Computed values

| Crystal | Symmetry | Functional | B_0 [GPa] |
|---|---|---|---|
| ordered MgZn0.25Cd0.75In | P-43m, No. 215 | PET-OMat-S (machine-learned potential) | 43 |
| AgMgSr2 | P4mm, No. 99 | HSE06 | 22 |
| V2Ru | P-3m1 | PBEsol | 257 |
| InPbTe | R-3m, No. 166 | rVV10 | 24 |
| SrPbCu2As2 | P-3m1 | HSE06 | 64 |
| Au3Ru | Cmmm, No. 65 | PBEsol | 207 |
| Ba4SeSH4 | Cmmm | vdW-DF3-opt2 | 39 |
| VCo3Se4 | P-43m | PET-OMat-S (machine-learned potential) | 33 |